Calculations on perovskite KCoF3 (space group Pm-3m, #221) with revPBE (remark: in its own antiferromagnetic order) yield a magnetic moment per atom of 0.00 μB/atom.